First-principles data

With r²SCAN, we obtain for the (211) surface of Mn3Co4Al (I4/mmm) a workfunction of 4.0 eV.
Calculations on tetragonal MgAg₂GeO₄ (I-4) with HSE06 yield a first-stage gravimetric O₂ release capacity of 4.2 %.
With r2SCAN+U, we obtain for orthorhombic Mn₁₁ZnO₁₆ (C222) (remark: the magnetic order is undecided) a largest atom-resolved magnetic moment of 4.04 μ_B, a volume magnetization μ0M of 0.19 T and an energy of the lowest non-ferromagnetic order relative to the ferromagnetic state of -44 meV per magnetic atom.
Calculations on the (110) surface of tetragonal SnIn₂CdAs₄ (I-42m) with r2SCAN+rVV10 yield a surface energy σ of 0.7 J m⁻².
With r2SCAN+U, we obtain for orthorhombic SnTi₂PbO₆ (Amm2) a calculated density of 6.39 g/cm3 and an E_hull (compound itself excluded from the hull) of 50 meV per atom.
Calculations on tetragonal NiAsO₄ (I4₁md) with r²SCAN yield a largest atom-resolved magnetic moment of 0.97 μ_B, a volume magnetization μ0M of 0.21 T and an energy of the lowest non-ferromagnetic order relative to the ferromagnetic state of 47 meV per magnetic atom.
With G0W0@r2SCAN, with the vacuum from r2SCAN, we obtain for the (100) surface of orthorhombic Al₈SiO₁₄ (Pmc2₁) (remark: a learned potential puts a cut that couldn't be used 1.08 J/m² lower) an E_vac − E_CBM (G0W0, most stable face) of 1.75 eV and an ionisation potential of the most stable crystal face from one-shot GW of 8.60 eV.
Calculations on trigonal Sc₂PCl₂ (P-3m1) with r2SCAN+rVV10 yield an average volume per atom of 21 Å^3/atom.
With r²SCAN, we obtain for the (11-1) surface of monoclinic indium antimonate (P2/c) a surface energy σ of 1.1 J m⁻².
With r2SCANh, we obtain for In31SnN32 (Pm-3m) a ΔEf of 0.1 eV atom⁻¹.
With r²SCAN, we obtain for D023 hafnium trialuminide (I4/mmm) an E_form of the lowest-energy stoichiometric antisite pair of 2.25 eV.
With r²SCAN, we obtain for hexagonal SnPdLa (P6₃/mmc) a shear modulus G of 17 GPa and an E-modulus of 48 GPa.
With r2SCANh, we obtain for trigonal Zn₄HgMg₇O₁₂ (P3m1) a calculated band gap including spin-orbit coupling of 2.70 eV, a calculated density of 5.79 g/cm3 and an E_hull (compound itself excluded from the hull) of 106 meV per atom.
With r²SCAN, we obtain for orthorhombic VCeN₂ (Pmmn) (remark: the magnetic order is undecided) a net magnetization of 0.0 μB/atom.
With r²SCAN, we obtain for the (10-10) surface of hexagonal Al₂FeZr₆ (P-62m) a surface energy σ of 1.8 J m⁻².
Calculations on triclinic OsAl₈Ca₃O₁₆ (P1) with r²SCAN (remark: the magnetic order is undecided) yield a net magnetization of 0.1 μB/atom.